Computed values

| Crystal | Space group | Method | Remark | Result |
|---|---|---|---|---|
| C₁₈H₈B₂N₄O₄ | P-1 | r2SCAN+D3(BJ) | without LO-TO splitting | maximum zone-center phonon frequency (no LO-TO splitting) 3234 cm⁻¹ |
| Mg3Cu4Sn | I4/mmm | PET-OMat-S (machine-learned potential) | - | elastic constant C44 54.14 GPa; Poisson's ratio ν_H in the Hill approximation 0.322; longitudinal sound speed in the polycrystalline material 4.410 km/s; transverse sound velocity v_t of the polycrystalline aggregate 2.262 km/s; elastic-constant Debye temperature T_D 300.2 K |